DFT results

With r2SCAN meta-GGA, we obtain for H-decorated O vacancy near the interface of amorphous SiO₂ on amorphous InGaZnO₄ (interface model 2) (distance from interface 2 into the amorphous SiO₂: 0.5 Å) (remark: one site in one model; shallow levels aren't counted; the passivant doesn't stay bonded at the defect; its depth differs with its charge) a stable charge with the Fermi level at the VBM of amorphous InGaZnO4 of 3 e and a stable charge with the Fermi level at the CBM of amorphous InGaZnO4 of 1 e. Calculations on W on Ga's site near the interface of amorphous Al2O3 on amorphous InGaZnO4 (2.4 Å into the amorphous InGaZnO4 from interface 1) with HISS (remark: one site in one model; shallow levels aren't counted) yield a stable charge with the Fermi level at the VBM of amorphous InGaZnO4 of 3 e and a stable charge with the Fermi level at the CBM of amorphous InGaZnO4 of 2 e.